DFT results

Calculations on the recoil ejection of Br from the surface of pristine Si(100) in the p(2×2) buckled-dimer reconstruction after an uptake of 0.8 HBr nm⁻² (topmost Br, bonded to 1 surface Si atom, initial velocity along the outward normal, 1.18 nm² supercell, T = 0 K) with r²SCAN molecular dynamics (remark: not checked against measurements) yield an estimated outward kinetic energy E$_k$ retained by the bromine atom after ejection by a recoil of 4.988 eV of 0.24 eV and an estimated outward kinetic energy E$_k$ retained by the bromine atom after ejection by a recoil of 5.39 eV of 0.71 eV.
With r²SCAN molecular dynamics, we obtain for the recoil ejection of Br from the surface of initially bare monoclinic HfO2(-111), then modified (O replaced by 2 Br: 3.1 per nm²) (topmost Br, bonded to 1 surface Hf atom, initial velocity along the outward normal, 1.31 nm² supercell, T = 0 K) (remark: not checked against measurements; the fragment may still share charge with the slab where its flight was stopped) an estimated outward kinetic energy E$_k$ retained by the bromine atom after ejection by a recoil of 4.961 eV of 0.14 eV.